* PtS (P6₃mc, #186): PET-OMat-S (machine-learned potential) energy relative to the P42/mmc phase 433.9 meV/atom